## amorphous Al2O3 with 7.2 OH per nm², reaction O-[C4H12NSi]* + MoCl5 → O-MoCl4* + [C4H12NSi]Cl at a full inhibitor layer of bis(dimethylamino)dimethylsilane (bound by SiMe2(NMe2)2 + H* → SiC4H12N* + C2H7N; 1.8 per nm²), 1.11 nm² cell, gas at 10 Pa
transition-state theory on r2SCAN+rVV10 results
remark: not checked against measurements; an unconfirmed saddle; one patch of a glass that a learned potential made; other bonds change too; the slab has a lower form; with estimated vibrations
log10(ν / s⁻¹) of the reaction out of the adsorbed state at 400 °C: 11.5
log10 k_fwd (k_fwd in s⁻¹, adsorbed reactant) at 400 °C: 4.0